HSE predicts that CH3BF2 [P21/m] has a calculated band gap of 9.0 eV.
r2SCAN+U gives LiMn$_2$GaO$_6$ [P31c, no. 159] a maximum local magnetic moment of 2.64 μB, a J$_s$ of 0.75 T and an energetic preference for ferromagnetism over the lowest-lying alternative ordering of 1.1 meV per magnetic atom.